Computed values

* zinc-blende InP, Hg dopant on an In site, charge state -1: r²SCAN average partial charge from Bader analysis of 4 phosphorus atoms 2.5 Å away from the defect center -0.71 e, average partial charge from Bader analysis of 11 indium atoms 4.2 Å away from the defect center 0.82 e